[rev-vdW-DF2] hydroxylated wurtzite ZnO(0001), with 5.6 bridging OH per nm², ordered monolayer of the aminosilane C16H37NSi (O-H* + R-SiMe2(NMe2) → O-SiMe2R* + HNMe2, R = dodecyl), 2.77 molecules per nm², 1 per cell (remark: this kind of calculation missed its lab check; the polar slab has an unscreened field): d_SAM (top uncoated-surface atom to top adsorbate atom, excl. H) = 10.9 angstrom
[rev-vdW-DF2] unmodified nickel (111), ordered monolayer of the carboxylic acid C12H24O2 (R-COOH → RCOO* + ½ H2, R = undecyl), 4.81 molecules per nm², 1 per cell (remark: this kind of calculation missed its lab check): d_SAM (top uncoated-surface atom to top adsorbate atom, excl. H) = 14.5 angstrom
[rev-vdW-DF2] unmodified copper (100), ordered monolayer of C6H6O (R-OH → RO* + ½ H2, R = phenyl), 5.26 molecules per nm², 2 per cell (remark: this kind of calculation missed its lab check): d_SAM (top uncoated-surface atom to top adsorbate atom, excl. H) = 5.4 angstrom
[rev-vdW-DF2] bare Ta(110), ordered monolayer of the alkyne C20H38 (R-C≡CH → RCC* + ½ H2, R = octadecyl), 5.21 molecules per nm², 2 per cell (remark: this kind of calculation missed its lab check): d_SAM (top uncoated-surface atom to top adsorbate atom, excl. H) = 23.0 angstrom
[rev-vdW-DF2] bare Pd(111), ordered monolayer of the amine C6H7N (R-NH2 → RNH2*, R = phenyl), 5.09 molecules per nm², 2 per cell (remark: this kind of calculation missed its lab check; r2SCAN+rVV10's magnetism here may be an artefact; not every molecule is bonded to the surface; without spin, though the layer may be magnetic): d_SAM (top uncoated-surface atom to top adsorbate atom, excl. H) = 6.0 angstrom
[rev-vdW-DF2] unmodified niobium (110), ordered monolayer of the phosphonic acid C6H7O3P (R-PO(OH)2 → RPO3H* + ½ H2, R = phenyl), 3.72 molecules per nm², 2 per cell (remark: this kind of calculation missed its lab check; a ring has leant over, and binds through its carbons; a proton has passed between the heads, so the equation gives their average form): d_SAM (top uncoated-surface atom to top adsorbate atom, excl. H) = 5.3 angstrom
[rev-vdW-DF2] clean (10-10) facet of GaN, ordered monolayer of the phosphonic acid C2H7O3P (R-PO(OH)2 → RPO3H* + H*, R = ethyl, H* on a surface anion), 3.04 molecules per nm², 1 per cell (remark: this kind of calculation missed its lab check; protons moved, so the layer isn't quite the equation's product): d_SAM (top uncoated-surface atom to top adsorbate atom, excl. H) = 4.2 angstrom